r²SCAN+rVV10 run on LaAlO3(11−20) with an Ag(111) overlayer (remark: this method failed a lab check: a work of adhesion's change between two substrates) finished: work of separation = 0.77 J/m^2, work of adhesion (lesser of the work of separation and twice the metal surface energy) = 0.77 J/m^2, equilibrium contact angle = 112 °
r²SCAN+rVV10 with HSE06 band edges run on 6H SiC(10-10) on a LaCuO2(01-12) substrate finished: band offset VBM(SiC) − VBM(LaCuO2) = 0.07 eV, band offset CBM(SiC) − CBM(LaCuO2) = -0.83 eV
r²SCAN+rVV10 with HSE06 band edges run on Li-ended LiAlO2(101) with a Pb(001) overlayer finished: n-type SBH = 2.94 eV
r²SCAN+rVV10 run on VPS3 homobilayer finished: layer-breathing force constant per unit area (K_z) = 54.5 GPa/nm, tangential interface stiffness (K_t) = 13.8 GPa/nm, z_min(upper-layer nuclei) − z_max(lower-layer nuclei) = 3.273 Å
r²SCAN+rVV10 with HSE06 band edges run on KN3(100) on a SrZn2P2(0001) substrate finished: band offset VBM(KN3) − VBM(SrZn2P2) = -2.66 eV, band offset CBM(KN3) − CBM(SrZn2P2) = 1.41 eV
r²SCAN+rVV10 run on Ba3TiS5(001)/RbMnF3(100) finished: work of separation = 0.73 J/m^2, shortest interatomic distance across the interface = 2.28 Å, interfacial dipole shift = 0.30 eV
r²SCAN with hybrid band edges run on film of a-Nb0.9Nd0.1O2.4 on 4H-SiC (remark: a learned potential made the glass; 4f levels left out) finished: valence band offset (VBO, hole barrier) = 2.412 eV
r²SCAN+rVV10 run on Sb2S3(100)/ZnSe(110) finished: work of separation = 0.26 J/m^2, shortest interatomic distance across the interface = 2.52 Å, interfacial dipole shift = -0.94 eV
r²SCAN with HSE06 band edges run on CdZnTe2(001) covered by LaPt2 (remark: this method failed its lab check) finished: n-type SBH = 0.20 eV, p-type SBH = 1.28 eV
r²SCAN+rVV10 run on ZrTe5(010)/Ag(111) finished: work of separation = 0.61 J/m^2, shortest interatomic distance across the interface = 2.74 Å, interfacial contact potential = -0.14 eV
DFT-r2SCAN run on Sn solute in Ag finished: composition dependence of the stacking fault energy ∂γ_SFE/∂c = -1.361 mJ/m² per at.%, pure-metal stacking-fault energy = 18.212 mJ/m², solute misfit volume = 5.849 Å3
DFT-r2SCAN run on Si(111) covered by Ti3Pd5 finished: interfacial energy = -0.16 J/m^2
r²SCAN+rVV10 run on MoN(10−10) with a Mo(110) overlayer finished: work of separation = 4.04 J/m^2, work of adhesion (lesser of the work of separation and twice the metal surface energy) = 4.04 J/m^2, equilibrium contact angle = 79 °, interlayer distance at the interface = 1.62 Å
HSE06 with r²SCAN's spin-orbit shift run on ZrSe2/In2Se3-tet bilayer finished: computed bandgap of In2Se3-tet = 1.504 eV, computed bandgap of ZrSe2 = 1.075 eV
r²SCAN+rVV10 run on Ti2O(01-11)/AlInN2(100) [wurtzite (11-20)] (remark: this method failed a lab check: work of separation) finished: work of separation = 3.02 J/m^2
r²SCAN+rVV10 run on P41212 TeO2(101) on Fm-3m Pd(110) (remark: this method missed its lab check) finished: bulk-crystal DC dielectric constant of the film material in the thickness direction = 21.9, clamped-ion bulk permittivity of the film material in the film thickness direction = 5.22